Computed values

Within HSE, a neutral N vacancy (site 4 of 5) in Hf3TiN4 (C2/m) (48-atom cell, from the pure elements) (remark: doubtful: it includes the strain energy of another functional's geometry) is found to have an E_form of 3.11 eV.
Within PET-OMat-S+D3(BJ) (machine-learned potential), a neutral Cd vacancy (V_{Cd}) (site 6 of 6) in Cd₆SSeTe₄ (P3m1) (36-atom simulation cell, with respect to the elemental phases) is found to have an E_form of 2.99 eV.
A neutral Co vacancy (V_{Co}) in Co₂GeNSr (Cmcm) (30-atom simulation cell, with respect to the elemental phases) was studied in PET-OMat-S (machine-learned potential), where its E_form equals 1.61 eV.
Within PBEsol+DMFT, the (100) Fe₂Ir surface (C2/m) (8.3 Å thick film) is found to have a calculated band gap E_g of 0.00 eV.
The (010) surface of PdSnS (Pca21) (12.2 Å film) was studied in PET-MAD-S 1.6 (machine-learned potential), where its surface energy per unit area equals 0.87 J/m^2.
the (100) Au₃InSn surface (Pmmn) (11.1 Å thick film) was studied in GGA-PBEsol, where its vacuum work function equals 4.46 eV.
the (11-20) AuCNb₂ surface (R3m) (6.2 Å thick film) was studied in BLYP, where its electronic DOS in a window of about ±0.2 eV centered on the Fermi energy equals 0.511 states/eV per atom.
Within r²SCAN+D3(BJ)-ATM, substitutional Ca on the Ba site (Ca_{Ba}) in BaHIO (Pnma) (site fraction 1/8) is found to have a ΔE_sub of 0.42 eV.
Within HSEsol, the (100) GaPt₂Zr₂ surface (C2/c) (8.8 Å thick film) is found to have a vacuum work function of 4.01 eV.
Within MACE-MPA-0 (machine-learned potential), AlCu₂GaSeTe₃ (Cm) is found to have a formation energy from the elements of -0.36 eV per atom.
Within HSE, the (100) Ni₆S₂Si surface (I4mm) (6.9 Å thick film) (remark: doubtful: it includes the strain energy of another functional's geometry) is found to have a surface energy per unit area of 1.12 J/m^2.
Within HSE, the (001) copper(II) tantalate surface (P-1) (11.9 Å thick film) (remark: not the ground state) is found to have a ⟨d_NN⟩ of 1.857 Å, a geometric slab thickness excluding atomic radii of 11.73 Å and a minimum atomic pair distance r_min of 1.775 Å.
Within DFT-LDA, substitutional Bi on the Te site (Bi_{Te}) in HfMoS₂Te₂ (P-6m2) (12.5% Bi doping) is found to have an electronic DOS in a window of about ±0.4 eV centered on the Fermi energy of 0.470 states/eV per atom.
AuCo₄Na₃O₈ (Imm2) was studied in GGA-PBEsol, where its electron effective mass equals 0.91 m_e.
the (11-20) Al₂NiSr surface (R3m) (10.5 Å thick film) was studied in vdW-DF3-opt1, where its calculated band gap E_g equals 0.00 eV.
Within HSE, the (11-20) AgO₂Tl surface (R-3m) (3.4 Å thick film) (remark: doubtful: this k-mesh is coarse for a metal) is found to have a conduction band minimum below the vacuum level of 4.41 eV.
Within r²SCAN+rVV10, the (001) InTi₈ surface (I4/mmm) (7.8 Å thick film) is found to have a vacuum work function of 4.00 eV.
the (101) CaGa₄V₂ surface (I4/mmm) (12.1 Å thick film) was studied in r²SCAN+SOC, where its vacuum work function equals 4.72 eV.
lead(II) oxide (P6₃mc) was studied in HSE, where its electron effective mass equals 0.52 m_e.
Within r²SCAN, a neutral Ga vacancy (V_{Ga}) in Ga₂In₉Sn (Pmmm) (24-atom simulation cell, with respect to the elemental phases) is found to have an E_form of -0.21 eV.
Substitutional F on the C site (F_{C}) (site 1 of 8) in 24R-silicon carbide (12.5% F doping) was studied in HSE, where its calculated energy gap between occupied and unoccupied states equals 0.000 eV.
Within PET-MAD-S 1.6 (machine-learned potential), Ge substituting for Au in L12 AuCu3 (Pm-3m) (1 in 8) is found to have a ΔE_sub of 0.52 eV.
Substitutional O on the F site (O_{F}) (site 1 of 3) in copper(II) hexafluorosilicate (P-1) (4.17% O doping) was studied in GGA-PBEsol, where its total spin moment m_s of the cell equals 5 μ_B and its highest spin moment of any atom equals 0.801 μ_B.
Ge5Si (P21/m) was studied in PET-MAD-S 1.6 (machine-learned potential), where its G_H equals 39.98 GPa, its Hill-averaged Young's modulus equals 99.97 GPa, its ν_VRH equals 0.250, its empirical Vickers hardness estimate equals 6.037 GPa, its longitudinal sound speed in the polycrystalline material equals 4.983 km s⁻¹ and its polycrystalline transverse sound velocity equals 2.876 km s⁻¹.
Within HSE, O₆PbRa₂Te (Fm-3m) is found to have a volume of 16.7 Å³ per atom.
Na₂O₆TeZr (R-3) was studied in r²SCAN, where its formation energy from the elements equals -2.31 eV per atom.
Within HSE12s, Ca₅S₄Se (C2/m) is found to have a calculated lowest direct bandgap of 3.760 eV.
Within HISS, the (010) CuLa₂Sn₆ surface (Amm2) (6.7 Å thick film) (remark: doubtful) is found to have an electronic DOS in a window of about ±0.2 eV centered on the Fermi energy of 0.336 states/eV per atom.
the (110) Ag₂InZr surface (Fm-3m) (7.1 Å thick film) was studied in GGA-PBEsol, where its surface energy per unit area equals 1.35 J/m^2.
Within HSE, sodium yttrium chloride (R-3) is found to have a calculated band gap E_g of 6.85 eV.
Te substituting for S in CdHg2SSe2 (Cm) (1 in 6) was studied in GGA-PBEsol, where its ΔE_sub equals 0.46 eV.
Substitutional Ag on the Cd site (Ag_{Cd}) (site 2 of 3) in Cd₇MgS₈ (P3m1) (site fraction 1/14) was studied in GGA-PBEsol, where its ΔE_sub equals 1.97 eV.